Computed values

At the PBEsol level, Hf3RuN4 [Cmmm] shows a bulk modulus of 231 GPa.
According to PBEsol, ordered HgSn₀.₅Ge₀.₅As₂ [I4̄] has a bulk modulus of 58 GPa.
According to PBEsol, HfNb₄ [C2/m] has a bulk modulus of 163 GPa.
At the PET-OMat-S (machine-learned potential) level, RuPd₃ [Pm3̄m] shows a bulk modulus of 179 GPa.